Simulation summary

Calculations on CCHCO(ads) → CHC(ads) + CO(ads) on Co(0001) with r2SCAN+rVV10//rev-vdW-DF2 (remark: the same calculation in rev-vdW-DF2 missed its lab check) yield an activation barrier from the adsorbed reactant of 0.47 eV.